At the r2SCAN+rVV10 level, a Cl atom (in Cl3Hf; bonded to Hf) of the adsorbed product of the step HfCl4 → HfCl3* + Cl* on clean (111) surface of rhodium (θ = 1.01 nm⁻²) (remark: the product may have lower forms) shows a bond length Cl-Hf of 2.33 Å and a height above the adsorbate-free surface's top heavy atom of 3.9 Å. According to r2SCAN+rVV10, a Cl atom (in Cl3Hf; bonded to Hf, and to Al of the surface) of reacted HfCl4 (split into Cl3Hf (on Al and O) and Cl (on Al)) on bare amorphous Al2O3 (coverage 0.90 per nm²) (remark: one small patch, and a learned potential made the glass; other products may be lower) has a bond length Cl-Hf of 2.51 Å, a bond length Cl-Al (to the surface) of 2.30 Å and a height above the adsorbate-free surface's top heavy atom of 1.9 Å. At the r2SCAN+rVV10 level, a Cl atom (in Cl3H3HfO4Ta; bonded to Hf; accepting an H bond from O; one of 3 alike) of the adsorbed product of the step Ta-O-H* + HfCl4 → Ta-O-HfCl3* + HCl (earlier: TaCl5 binds at O-H and loses Cl as HCl, then H2O replaces the grafted group's Cl with OH, releasing HCl (four times)) on α-cristobalite SiO₂(101) slab with single (Q3) silanols at a coverage of 4.9 nm⁻² (θ = 0.61 nm⁻²) (remark: the product may have lower forms) shows a bond length Cl-Hf of 2.38 Å, a hydrogen-bond length from H to its acceptor (accepted from O) of 2.51 Å and a height above the adsorbate-free surface's top heavy atom of 0.9 Å. According to r2SCAN+rVV10, a Cl atom (in Cl2Hf; bonded to Hf) of the adsorbed product of the step O-H* + O-HfCl3* → (O)2HfCl2* + HCl (earlier: HfCl4 binds at O-H and loses Cl as HCl) on hydroxylated monoclinic HfO2(-111), with 2.3 terminal OH and 2.3 bridging OH per nm² (coverage 0.76 per nm²) (remark: the product may have lower forms) has a bond length Cl-Hf of 2.35 Å and a height above the adsorbate-free surface's top heavy atom of 2.4 Å.